Computed values

Task: estimate the HSE12s result for TiNbRu2Co2 (space group Imm2, orthorhombic) ((010) plane strained biaxially by +2.25%).
Answer: density of states within about 0.2 eV of the Fermi energy 0.796 states/eV per atom, energy difference ΔE with respect to the unstrained lattice 10.43 meV/atom and mean in-plane normal stress in the tension-positive convention 3.942 GPa

Q: What does r2SCAN meta-GGA give for Nb2TiTa2C5 (space group R3m) (at 4 GPa)?
A: The density of states within about 0.2 eV of the Fermi energy is 0.293 states/eV per atom.

Q: What does r2SCAN meta-GGA give for CoPtNi2Si4 (space group I4mm, tetragonal) ((001) plane strained biaxially by -1.2%)?
A: The density of states within about 0.2 eV of the Fermi energy is 0.293 states/eV per atom, the energy difference ΔE with respect to the unstrained lattice is 3.496 meV/atom and the mean in-plane normal stress in the tension-positive convention is -4.088 GPa.

Task: estimate the r²SCAN+rVV10 result for NbSnSe4 (space group C2/m, monoclinic).
Answer: density of states within about 0.2 eV of the Fermi energy 0.406 states/eV per atom